Calculated properties

r2SCAN+rVV10 gives a short-circuited Pt(111)/Hf0.5Zr0.5O2(111)/Pt(111) capacitor with the film in the ferroelectric Pca2_1 phase (6 cation planes thick, ordered alloy, fcc Pt strained to fit the film, abrupt single-domain model, polarization counted from cubic fluorite, with 1/2 O added and 1/2 H added for each outermost cation at its top interface) (remark: not checked against measurements; an electrode reconstructed; such voltages were far off in lab checks, mostly with the wrong sign) a built-in voltage Vbi (top minus bottom electron barrier, D = 0) of 0.44 V.
PBEsol on r2SCAN+rVV10 geometries gives a slab of hexagonal wurtzite AlN(0001) in contact on both sides with the (0001) surface of short-circuited ruthenium electrodes (8 cation planes thick, hcp Ru strained to fit the film, abrupt single-domain model, with 1 N added for each outermost cation at its top interface) (remark: not checked against measurements; such voltages were far off in lab checks, mostly with the wrong sign) a built-in voltage Vbi (top minus bottom electron barrier, D = 0) of 0.08 V.
r2SCAN+rVV10 predicts that an orthorhombic (Pca2_1) ZrO2(001) ferroelectric capacitor with Ti-terminated TiN(111) electrodes at zero bias (8 cation planes thick, rock-salt TiN strained to fit the film, abrupt single-domain model, polarization counted from cubic fluorite, with 1/2 O added and 1/2 H added for each outermost cation at its top interface) (remark: not checked against measurements; a band edge is near the Fermi level in r2SCAN+rVV10, so carriers may spill into the film; electrons in the film probably pin an interface's barrier; such voltages were far off in lab checks, mostly with the wrong sign) has a built-in voltage Vbi (top minus bottom electron barrier, D = 0) of 0.22 V.
PBEsol on r2SCAN+rVV10 geometries gives a short-circuited Ir(111)/Hf0.5Zr0.5O2(111)/Ir(111) capacitor with the film in the ferroelectric Pca2_1 phase (6 cation planes thick, ordered alloy, fcc Ir strained to fit the film, abrupt single-domain model, polarization counted from cubic fluorite, with 1 O removed for each outermost cation at its top interface) (remark: not checked against measurements; such voltages were far off in lab checks, mostly with the wrong sign) a built-in voltage Vbi (top minus bottom electron barrier, D = 0) of -0.54 V.
LDA on r2SCAN+rVV10 geometries gives (111)-oriented polar orthorhombic ZrO2 (space group Pca2_1) between short-circuited (0001)-oriented ruthenium electrodes (6 cation planes thick, hcp Ru strained to fit the film, abrupt single-domain model, polarization counted from cubic fluorite, with 1/2 O added and 1/2 H added for each outermost cation at its top interface) (remark: not checked against measurements; such voltages were far off in lab checks, mostly with the wrong sign) a built-in voltage Vbi (top minus bottom electron barrier, D = 0) of 0.25 V.
PBEsol on r2SCAN+rVV10 geometries predicts that (001)-oriented polar orthorhombic Hf0.5Zr0.5O2 (space group Pca2_1) between short-circuited (110)-oriented molybdenum electrodes (8 cation planes thick, ordered alloy, bcc Mo strained to fit the film, abrupt single-domain model, polarization counted from cubic fluorite, with 1/2 O added and 1/2 H added for each outermost cation at its top interface) (remark: not checked against measurements; such voltages were far off in lab checks, mostly with the wrong sign) has a built-in voltage Vbi (top minus bottom electron barrier, D = 0) of 0.09 V.
PBEsol on r2SCAN+rVV10 geometries predicts that (001)-oriented polar orthorhombic Hf0.5Zr0.5O2 (space group Pca2_1) between short-circuited (110)-oriented tungsten electrodes (8 cation planes thick, ordered alloy, bcc W strained to fit the film, abrupt single-domain model, polarization counted from cubic fluorite, with 1/2 O added for each outermost cation at its top interface) (remark: not checked against measurements; such voltages were far off in lab checks, mostly with the wrong sign) has a built-in voltage Vbi (top minus bottom electron barrier, D = 0) of -0.19 V.
TASK on r2SCAN+rVV10 geometries predicts that a shorted capacitor of polar (Pca21) Hf0.5Zr0.5O2 (001) on Ti-ended TiN(111) and under Ta-ended TaN(111) (8 cation planes thick, ordered alloy, rock-salt TiN and rock-salt TaN strained to fit the film, abrupt single-domain model, polarization counted from cubic fluorite) (remark: not checked against measurements; an electrode reconstructed; such voltages were far off in lab checks, mostly with the wrong sign) has a built-in voltage Vbi (top minus bottom electron barrier, D = 0) of 0.84 V.
r2SCAN+rVV10 predicts that a T-phase (P4mm) PbZr0.5Ti0.5O3 (001) layer between two grounded Cr (001) contacts (16 cation planes thick, ending in (Zr,Ti)O2 below and PbO above, ordered alloy, bcc Cr strained to fit the film, abrupt single-domain model) (remark: not checked against measurements; sensitive to spin; carriers spilled into the film in r2SCAN+rVV10, so barriers and fields reflect a pinned band edge, not the interface; electrons in the film probably pin an interface's barrier; such voltages were far off in lab checks, mostly with the wrong sign) has a built-in voltage Vbi (top minus bottom electron barrier, D = 0) of 0.03 V.
PBEsol on r2SCAN+rVV10 geometries predicts that (0001)-oriented wurtzite AlN between short-circuited titanium-terminated TiN(111) electrodes (8 cation planes thick, rock-salt TiN strained to fit the film, abrupt single-domain model, with 2/3 N added for each outermost cation at its top interface) (remark: not checked against measurements; an electrode reconstructed; such voltages were far off in lab checks, mostly with the wrong sign) has a built-in voltage Vbi (top minus bottom electron barrier, D = 0) of 0.66 V.
TASK on r2SCAN+rVV10 geometries gives an orthorhombic (Pca2_1) Hf0.5Zr0.5O2(001) ferroelectric capacitor with Ta-terminated TaN(111) electrodes at zero bias (8 cation planes thick, ordered alloy, rock-salt TaN strained to fit the film, abrupt single-domain model, polarization counted from cubic fluorite, with 1 O removed for each outermost cation at its top interface) (remark: not checked against measurements; an electrode reconstructed; such voltages were far off in lab checks, mostly with the wrong sign) a built-in voltage Vbi (top minus bottom electron barrier, D = 0) of -0.48 V.
r2SCAN+rVV10 gives (111)-oriented polar orthorhombic Hf0.5Zr0.5O2 (space group Pca2_1) between short-circuited (0001)-oriented ruthenium electrodes (6 cation planes thick, ordered alloy, hcp Ru strained to fit the film, abrupt single-domain model, polarization counted from cubic fluorite, with Sn in place of all the outermost cations at its top interface) (remark: not checked against measurements; such voltages were far off in lab checks, mostly with the wrong sign) a built-in voltage Vbi (top minus bottom electron barrier, D = 0) of 0.34 V.
r2SCAN+rVV10 gives (001)-oriented polar orthorhombic ZrO2 (space group Pca2_1) between short-circuited (110)-oriented tungsten electrodes (8 cation planes thick, bcc W strained to fit the film, abrupt single-domain model, polarization counted from cubic fluorite, with 1/2 O removed and 1/2 F added for each outermost cation at its top interface) (remark: not checked against measurements; such voltages were far off in lab checks, mostly with the wrong sign) a built-in voltage Vbi (top minus bottom electron barrier, D = 0) of -0.26 V.